| Compound | Space group | Method | Energy of formation [eV per atom] |
|---|---|---|---|
| Pt-Sn compound Pt₈Sn | #139 | SevenNet-l3i5 (machine-learned potential) | -0.2 |